Simulation summary

At the r2SCAN+rVV10 with dielectric-dependent hybrid r2SCAN band edges level, F-43m CuBr(110) on I-42d ZnSnAs2(110) (remark: not checked against measurements) shows an E$_{v}$(film) - E$_{v}$(substrate) of -0.83 eV and an E$_{c}$(film) - E$_{c}$(substrate) of 1.22 eV.

According to r2SCAN+rVV10, a film of rhombohedral PdCoO$_{2}$ (0001) on NaCl-type NaH (100) (remark: this method failed a lab check: work of separation) has an interface separation energy of 1.96 J/m^2.